Simulation summary

When an isolated system of one neutral hydrogen atom and one neutral iodine atom (lowest electronic state found, the interaction energy over the bare nuclei's repulsion) is calculated with scalar-relativistic r²SCAN (remark: not checked against measurements), the screening function χ at an internuclear separation of 0.25 Å is 0.229, the screening function χ at an internuclear separation of 0.3 Å is 0.185, the screening function χ at an internuclear separation of 0.35 Å is 0.149, the screening function χ at an internuclear separation of 0.4 Å is 0.121, the screening function χ at an internuclear separation of 0.45 Å is 0.0998 and the screening function χ at an internuclear separation of 0.5 Å is 0.0832.